Calculated properties

Q: What does collision-limit rate theory on PBE0-D3(BJ)//ωB97X-D3(BJ) give for the gas-phase protolysis Cu(P(CH3)3)(acac) + HCOOH → Cu(P(CH3)3)(HCOO) + Hacac (Hacac: acetylacetone (enol), acac: acetylacetonate) (remark: the same calculation in ωB97M-V missed its lab check on rates; no saddle was found, and the real rate may be far lower)?
A: The decadic logarithm of an upper limit on the reaction rate constant in cm³ per molecule per second at 100 °C in the high-pressure limit is -9.7, the decadic logarithm of an upper limit on the reaction rate constant in cm³ per molecule per second at 200 °C in the high-pressure limit is -9.5, the decadic logarithm of an upper limit on the reaction rate constant in cm³ per molecule per second at 300 °C in the high-pressure limit is -9.5 and the decadic logarithm of an upper limit on the reaction rate constant in cm³ per molecule per second at 400 °C in the high-pressure limit is -9.4.

Task: estimate the DD-r2SCAN + one-dimensional multiphonon theory with HSE06 coupling result for Si on Hf's site in HfSiO4 (I41/amd) (net spin 0 μB at charge 0 and 1 μB at charge -1) (remark: from an extrapolated curve; such values missed their lab check badly, and real capture can be far faster).
Answer: electron capture cross-section σ_n at 300 K via direct multiphonon emission, defect charge q = 0 before capture 7.5e-16 cm²

Task: estimate the HSE06 result for a substitutional N impurity at the O site complexed with a substitutional Al impurity at the Ge site in quartz-type GeO2 (minimum-energy configuration at every charge state) (remark: the supercell may bias an open shell's anisotropy; depends on the cell's size; its two charges lie on unlike sites or axes; not checked against measurements).
Answer: ε(+1/0) − E_VBM at ΔV/V = -1.5% (hydrostatic) 2.214 eV, ε(+1/0) − E_VBM at ΔV/V = +1.5% (hydrostatic) 2.105 eV, CTL (+1/0) referenced to the valence band edge, -2% in-plane biaxial strain on (001) 2.141 eV, CTL (+1/0) referenced to the valence band edge, +2% in-plane biaxial strain on (001) 2.145 eV, (+1/0) charge transition level above the VBM at -1% strain under uniaxial stress along [100], most favorable defect orientation 2.187 eV and (+1/0) charge transition level above the VBM at +1% strain under uniaxial stress along [100], most favorable defect orientation 2.181 eV

Task: estimate the DD-r2SCAN result for C on O's site in rutile SnO2 (P42/mnm) (net spin 1 μB at charge +5 and 0 μB at charge +4, in a metastable form at charge +5) (remark: it has rearranged away from the named sites; one charge is never the lowest (negative U); the same atoms are lower as another defect; an unsure charge correction).
Answer: ΔQ (+5/+4) 4.61 amu^½ Å and peak atomic displacement for the +5/+4 charge-state pair 0.36 Å

Task: estimate the r2SCAN result for a Zn atom (bonded to 4 O at 1.94 to 1.97 Å) in amorphous indium zinc oxide with an atomic In:Zn ratio of 1:2 (undefected host, quenched structure no. 3) (remark: such values missed their lab check; a learned potential made the glass).
Answer: C_Q(⁶⁷Zn) 9.2 MHz and quadrupolar asymmetry parameter η_Q 0.41

Q: What does r2SCAN with HSE06 band edges give for a substitutional Cu impurity at the Ce site in cubic CeO2 (remark: less sure for a partly filled d or f shell; r2SCAN misplaces the host's 4f levels; the host's gap may be too narrow; this method missed its lab check)?
A: The (2+/−) transition level above the valence band is 1.33 eV and the (2+/−) transition level below the conduction band is 2.29 eV.

Task: estimate the HSE06 result for an O atom (bonded to 2 Ge at 1.73 to 1.78 Å with an angle of 125°; 3.7 Å from the defect's centre; 1.7 Å into the amorphous GeO2 from the interface) at a Ge dangling bond (backed by three Ge) (charge -1; 0.3 Å into the amorphous GeO2 from the interface) in a stack of GeO2-covered Ge(001) (model #2) (remark: one small model of the interface).
Answer: ground-state O partial charge from intrinsic atomic orbitals -0.83 e

Q: What does r2SCAN give for Cr on Si's site at the C core of the basal 90° Shockley partial in SiC (P63mc) (4H polytype, Burgers vector 1/3⟨1-100⟩, line along ⟨11-20⟩, glide plane (0001), core structure: glide set, with the single-period reconstruction, one defect per 12.3 Å of line) (remark: not checked against measurements)?
A: The bulk defect level (0/-1) above E_v is 2.19 eV.